crystal  case  method  remark  result
low-density a-InGaZnO$_4$ model with ρ = 4.75 g·cm⁻³  O atom (bonded to 1 In, 1 Ga and 1 Zn; 3.23 Å from the defect) at an O vacancy holding one H (charge +1; as H on metal; the missing O was bonded to 2 In and 1 Ga; nearest metals Ga at 1.7 Å, In at 2.2 Å, In at 2.3 Å, Ga at 3.0 Å and Zn at 3.1 Å)  DFT (r2SCAN)  such values missed their lab check; a learned potential made the glass  ¹⁷O NMR quadrupolar coupling parameter C_Q 3.63 MHz; η$_Q$ 0.83
amorphous oxide of Ga and Zn in the atomic ratio 1:2  O atom (bonded to 1 Ga and 2 Zn; 3.94 Å from the defect) at interstitial H (charge -1; as a hydroxyl; nearest metals Zn at 2.4 Å, Zn at 2.4 Å, Zn at 2.7 Å, Zn at 2.9 Å and Ga at 3.3 Å)  LAK on r2SCAN geometries  such values missed their lab check; a learned potential made the glass; metals trap two of the electrons, and in HSE06 such forms are almost never as stable as charge +1; includes a lasting rearrangement of the glass  ¹⁷O NMR quadrupolar coupling parameter C_Q 5.04 MHz
amorphous In-Ga-Zn oxide (In:Ga:Zn = 1:4:1)  O atom (bonded to 2 Ga and 1 Zn; 3.25 Å from the defect) at an O vacancy (charge +2; the missing O was bonded to 3 Ga; nearest metals Ga at 1.7 Å, Ga at 2.3 Å, Ga at 2.3 Å, Ga at 3.4 Å and Ga at 3.6 Å)  LAK on r2SCAN geometries  such values missed their lab check; a learned potential made the glass  ¹⁷O NMR quadrupolar coupling parameter C_Q -4.67 MHz
amorphous In$_2$O$_3$  O atom (bonded to 4 In; 3.51 Å from the defect) at interstitial H (charge -1; as H on metal; nearest metals In at 2.1 Å, In at 2.2 Å, In at 2.4 Å, In at 2.5 Å and In at 3.2 Å)  DFT (r2SCAN)  such values missed their lab check; a learned potential made the glass; usually not the lowest form at this charge; includes a lasting rearrangement of the glass  ¹⁷O NMR quadrupolar coupling parameter C_Q -1.81 MHz; η$_Q$ 0.82
a-In–Ga–Zn–O with cation ratio In:Ga:Zn = 2:3:1  O atom (bonded to 2 In and 1 Zn at 1.96 to 2.08 Å), no defects, quench #7  r2SCAN with semicore states  such values missed their lab check; a learned potential made the glass  ¹⁷O NMR quadrupolar coupling parameter C_Q 4.79 MHz
amorphous In-Zn oxide (In:Zn = 1:3)  O atom (bonded to 2 In and 2 Zn; 3.59 Å from the defect) at an O vacancy (charge +2; the missing O was bonded to 1 In and 4 Zn; nearest metals Zn at 2.0 Å, Zn at 2.1 Å, Zn at 2.3 Å, In at 2.4 Å and Zn at 3.0 Å)  DFT (r2SCAN)  such values missed their lab check; a learned potential made the glass; includes a lasting rearrangement of the glass; the sign means little, as η is near 1  ¹⁷O NMR quadrupolar coupling parameter C_Q 1.06 MHz; η$_Q$ 0.91
amorphous In-Ga-Zn oxide (In:Ga:Zn = 1:2:1)  O atom (bonded to 3 Ga at 1.86 to 1.92 Å), defect-free, quenched sample 8  r2SCAN with semicore states  such values missed their lab check; a learned potential made the glass  ¹⁷O NMR quadrupolar coupling parameter C_Q 4.47 MHz
amorphous In-Zn oxide (In:Zn = 2:1)  O atom (bonded to 1 In and 3 Zn; 3.51 Å from the defect) at an O vacancy (charge 0; the missing O was bonded to 3 In; nearest metals In at 1.3 Å, In at 1.7 Å, In at 3.4 Å, Zn at 3.5 Å and In at 3.5 Å)  LAK on r2SCAN geometries  such values missed their lab check; a learned potential made the glass; the structure isn't a minimum in HSE06; it may ionize in a larger cell; includes a lasting rearrangement of the glass  ¹⁷O NMR quadrupolar coupling parameter C_Q -2.27 MHz
amorphous oxide of Ga and Zn in the atomic ratio 1:1  O atom (of a hydroxyl; neighbours Zn at 1.94 Å (which has 4 O), Zn at 2.05 Å (6 O); H at 0.975 Å; 0.97 Å from the defect) at interstitial H (charge -1; as a hydroxyl; nearest metals Zn at 2.2 Å, Zn at 2.5 Å, Ga at 2.7 Å, Ga at 2.8 Å and Ga at 3.0 Å)  HSE06 on r2SCAN geometries  such values missed their lab check; a learned potential made the glass; metals trap two of the electrons  ¹⁷O NMR quadrupolar coupling parameter C_Q -4.80 MHz; η$_Q$ 0.67
a-In–Ga–Zn–O with cation ratio In:Ga:Zn = 1:3:6  O atom (bonded to 1 Ga and 2 Zn; 3.94 Å from the defect) at an O vacancy holding one H (charge +1; as H on metal; the missing O was bonded to 1 Ga and 2 Zn; nearest metals Zn at 1.8 Å, Ga at 1.8 Å, Ga at 2.8 Å, Zn at 2.9 Å and Zn at 3.4 Å)  DFT (r2SCAN)  such values missed their lab check; a learned potential made the glass; the sign means little, as η is near 1  ¹⁷O NMR quadrupolar coupling parameter C_Q -4.15 MHz; η$_Q$ 0.92
amorphous In-Ga-Zn oxide (In:Ga:Zn = 10:1:1)  O atom (bonded to 1 In, 1 Ga and 1 Zn at 1.83 to 2.13 Å), defect-free, quenched sample 7  LAK on r2SCAN geometries  such values missed their lab check; a learned potential made the glass; the sign means little, as η is near 1  ¹⁷O NMR quadrupolar coupling parameter C_Q -4.07 MHz
a-In–Ga–Zn–O with cation ratio In:Ga:Zn = 4:1:1  O atom (bonded to 4 In; 3.63 Å from the defect) at interstitial H (charge +1; as a hydroxyl; nearest metals In at 2.7 Å, Zn at 2.7 Å, Zn at 2.8 Å, In at 2.8 Å and In at 2.9 Å)  HSE06 on r2SCAN geometries  such values missed their lab check; a learned potential made the glass  ¹⁷O NMR quadrupolar coupling parameter C_Q 1.63 MHz
a-In–Ga–Zn–O with cation ratio In:Ga:Zn = 3:1:1  O atom (bonded to 3 In and 1 Zn at 2.16 to 2.27 Å), no defects, quench #7  LAK on r2SCAN geometries  such values missed their lab check; a learned potential made the glass  ¹⁷O NMR quadrupolar coupling parameter C_Q 2.05 MHz
amorphous In-Ga oxide (In:Ga = 1:5)  O atom (bonded to 1 In and 2 Ga; 3.70 Å from the defect) at an O vacancy holding two H (charge 0; as two H on metals; the missing O was bonded to 1 In and 2 Ga; nearest metals Ga at 2.0 Å, In at 2.0 Å, Ga at 2.4 Å, Ga at 3.0 Å and Ga at 3.2 Å)  LAK on r2SCAN geometries  such values missed their lab check; a learned potential made the glass  ¹⁷O NMR quadrupolar coupling parameter C_Q 4.94 MHz
amorphous In-Ga-Zn oxide (In:Ga:Zn = 5:1:6)  O atom (bonded to 1 In, 1 Ga and 1 Zn; 2.81 Å from the defect) at an O vacancy holding two H (charge 0; as two H on metals; the missing O was bonded to 4 Zn; nearest metals Zn at 1.9 Å, Zn at 1.9 Å, Zn at 1.9 Å, Zn at 2.2 Å and Ga at 3.5 Å)  LAK on r2SCAN geometries  such values missed their lab check; a learned potential made the glass  ¹⁷O NMR quadrupolar coupling parameter C_Q 4.66 MHz
amorphous oxide of In and Zn in the atomic ratio 5:1  O atom (bonded to 2 In and 2 Zn at 1.94 to 2.24 Å), no defects, quench #7  r2SCAN with semicore states  such values missed their lab check; a learned potential made the glass  ¹⁷O NMR quadrupolar coupling parameter C_Q -1.80 MHz